NaSe(11-20) surface (P63/mmc), d_slab = 4.7 Å by GW (G0W0@r2SCAN) -> calculated minimum direct band gap 3.795 eV
FeCo2Ga (Fm-3m), Cr_Fe defect, 25% Cr substitution by DFT-PBEsol -> D(E) averaged from about 0.4 eV below to about 0.4 eV above EF 0.613 states/eV per atom, spin polarization near EF 29.07 %, net spin magnetic moment per cell 18.01 μB, maximum local spin moment 2.745 μB
Y2TiPd9 (P4/mmm), neutral Y interstitial, 24-atom cell, from the pure elements by DFT (r2SCAN) (remark: doubtful: the cell's symmetry or starting geometry may have kept it from a lower structure) -> E_f 5.7 eV
Hf2Al (I4/mcm), Si_Al defect, 25% Si substitution by DFT-PBEsol -> D(E) averaged from about 0.4 eV below to about 0.4 eV above EF 0.969 states/eV per atom
RbKBi2O4 (C2) by SevenNet-0 (machine-learned potential) -> heat of formation -1.4 eV atom⁻¹
Y5RhAu4 (P4/mmm), V_Y^0 defect (site 2 of 3), vs. pure elements, 40 atoms/cell by r2SCAN+SOC (remark: doubtful: it includes the strain energy of another functional's geometry) -> E_f 2.4 eV
ScInZnSe3(110) surface (Cmcm), d_slab = 3.7 Å by optPBE-vdW -> ionization energy 5.2 eV
Ti2FePt(110) surface (P4/mmm), d_slab = 4.0 Å by DFT (r2SCAN) -> surface energy σ 2.1 J m⁻²